{"formula": "N4NbSc2Zr", "sg": "P2/m", "xc": "r²SCAN", "bulk modulus K [GPa]": 252}